Calculated properties

We ran r2SCAN+rVV10 on 1L-MoS₂/Au(111) and found that its unrelaxed interfacial cleavage energy is 0.640 J/m², its interlayer spacing at the contact is 2.794 Å, its contact work function is 5.247 eV and its VL shift on addition of the two-dimensional layer is -0.444 eV.
When the TiSe/3C-SiC(001) metal-semiconductor junction is calculated with r2SCAN with HSE06 band edges (remark: this method failed its lab check), the Schottky barrier height for electrons is 0.14 eV and the Schottky barrier height for holes is 2.09 eV.
When Pm-3m ZrRh3(110) on Cm ScAl3N4(010) [wurtzite (11-20)] is calculated with r2SCAN+rVV10, the shortest film–substrate distance is 2.08 Å and the interface dipole Δ is 0.95 eV.
We ran r2SCAN with HSE06 band edges on the VGe₂/6H-SiC(0001) metal-semiconductor junction (remark: this method failed its lab check) and found that its Schottky barrier height for electrons is 1.20 eV and its Schottky barrier height for holes is 1.71 eV.
When Si(001)/PtSi(001) heterointerface with P atoms occupying Si sites (incorporated dose: 0.84x10^14 at/cm2) is calculated with r2SCAN (remark: the Fermi level reaches a band edge; an idealized interface; this method failed its lab check), the electron Schottky barrier height is 0.58 eV and the p-type Schottky barrier height is 0.20 eV.
We ran r2SCAN on CaSi on Si(001), with segregated La and found that its areal energy density of the interface is 0.25 J/m².
We ran HSE06 on BeSe(110) deposited on CuAlS₂(110) and found that its valence-band edge of BeSe above that of CuAlS₂ is -0.14 eV.
When SnSe₂(0001) covered by W₅Si₃(110) is calculated with r2SCAN+rVV10, the shortest film–substrate distance is 2.27 Å and the interface dipole Δ is -0.90 eV.
We ran r2SCAN+rVV10 on a film of Al(111) on NbC(001) (remark: this method failed its lab check) and found that its work of separation is 1.69 J/m², its interfacial work of adhesion (bounded above by 2γ of the metal) is 1.69 J/m² and its Young–Dupré contact angle is 50 degrees.
When a film of Ba(110) on TeO₂(100) is calculated with r2SCAN+rVV10 with HSE06 band edges (remark: the interface didn't stay intact), the Schottky barrier height for electrons is 1.13 eV.
We ran r2SCAN on the ZrPt₃/ZnO(0001̄) metal-semiconductor junction and found that its areal energy density of the interface is -0.10 J/m².
When P-3m1 Ta2C(01-11) on Pm-3m ScAl3(100) is calculated with r2SCAN+rVV10, the work of separation is 3.33 J/m², the shortest film–substrate distance is 2.08 Å and the Φ(Ta₂C) − Φ(ScAl₃) is 0.02 eV.
When amorphous Al2Ba2O5 on 4H-SiC is calculated with dielectric-dependent PBE0 (remark: a learned potential made the glass), the calculated electronic band gap of the insulating layer is 5.554 eV.
When GaP(100) deposited on CuCl(100), lattice match 2 is calculated with r2SCAN+rVV10 (remark: not checked against measurements), the valence-band edge of GaP above that of CuCl is -1.02 eV and the conduction-band edge of GaP above that of CuCl is -0.13 eV.
We ran r2SCAN+rVV10 on BaB₂O₄(112̄0) covered by Ru(101̄1) and found that its shortest film–substrate distance is 2.07 Å and its interface dipole Δ is 2.16 eV.
When Mg₄Nb₂O₉(0001) contacted by Pt₂B(0001) is calculated with r2SCAN+rVV10 with HSE06 band edges (remark: this method failed a lab check: a barrier's change between two metals on one substrate), the Schottky barrier height for electrons is 2.36 eV and the Schottky barrier height for holes is 2.88 eV.
When the ZrBi/SiGe(001) metal-semiconductor junction is calculated with r2SCAN with HSE06 band edges (remark: this method failed its lab check), the Schottky barrier height for electrons is 0.37 eV and the Schottky barrier height for holes is 0.66 eV.
When the InBi/GaP(110) metal-semiconductor junction is calculated with r2SCAN with HSE06 band edges (remark: this method failed its lab check), the Schottky barrier height for electrons is 1.47 eV and the Schottky barrier height for holes is 0.77 eV.
When the W₂B/c-BN(001) metal-semiconductor junction is calculated with r2SCAN with HSE06 band edges (remark: this method failed its lab check), the Schottky barrier height for electrons is 3.14 eV and the Schottky barrier height for holes is 2.64 eV.
We ran r2SCAN+rVV10 on Ni₃Si(100) covered by MgAu(100) and found that its work of separation is 3.34 J/m², its shortest film–substrate distance is 2.46 Å and its Φ(MgAu) − Φ(Ni₃Si) is -0.25 eV.
When P63/mmc K3As(0001) on Cm B4C(010) is calculated with r2SCAN+rVV10 with HSE06 band edges, the valence-band edge of K₃As above that of B₄C is 0.35 eV and the conduction-band edge of K₃As above that of B₄C is -2.70 eV.
We ran r2SCAN with HSE06 band edges on the LaPd₅/ZnO(0001̄) metal-semiconductor junction (remark: this method failed its lab check) and found that its Schottky barrier height for electrons is -0.01 eV and its Schottky barrier height for holes is 2.50 eV.
We ran r2SCAN on amorphous SiO2/largely crystalline HfO2 with an oxide layer of 50% Li and 50% U (remark: a learned potential made the glass) and found that its change in threshold voltage is -0.603 V, its extra thickness is 2.494 Å and its ΔE per cation vs. crystalline oxide is -0.186 eV.
We ran r2SCAN+rVV10 on Fd-3m Ge(111) on Fd-3m Si(111) and found that its work of separation is 3.54 J/m², its shortest cross-interface distance d_min is 2.39 Å and its interface dipole Δ is 0.56 eV.